Computed values

crystal & space group & case & theory & remark & result \\
\hline
Zr3InN & Pmmm & - & DFT (PBEsol) & - & density of states within about 0.2 eV of the Fermi level 0.683 states/eV per atom; shear modulus (Hill average) 52.53 GPa; Young's modulus (Hill average) 138.4 GPa; Drude plasma energy (mean over directions) 3.402 eV; resistivity times mean free path, ρλ (mean over directions) 15.27 10⁻¹⁶ Ω m²; Poisson's ratio (Hill average) 0.318 \\
HfGe3O8 & Cmmm & - & PET-OMAD-S (machine-learned potential) & - & volume 10.2 Å³/atom \\
Ta5Pd2 & I4/mmm & - & LAK & doubtful: it includes the strain energy of another functional's geometry & formation energy -0.16 eV/atom \\
Ag2SiTe3 & P21/c & - & DFT (PBEsol) & without LO-TO splitting & highest zone-center phonon 368 cm-1 \\
Sc3Ir2Tl & P4/mmm & - & r2SCAN meta-GGA & - & volume 18.9 Å³/atom \\
Sr2PbSnO6 & P21/c & at 4 gigapascals & HSE06 hybrid DFT & - & volume 13.5 Å³/atom \\
LaY2Cu3O6 & C2/m & - & PBEsol+U & - & electron effective mass 0.70 m_e \\
Sr3NF3 & P21/m & - & HSE06 hybrid DFT & - & mean distance from the Sr site to its first shell of neighbours 2.583 Å \\